## cesium triiodide [Pnma], (010) surface, film 17.0 angstroms in thickness
SCAN results
electron affinity (EA): 3.78 eV

## copper disulfide [Pa$\bar{3}$], neutral sulfur interstitial, 24-atom supercell, S-rich conditions
PET-OMAD-S (machine-learned potential) results
defect formation enthalpy ΔH$_{f}$: 2.78 eV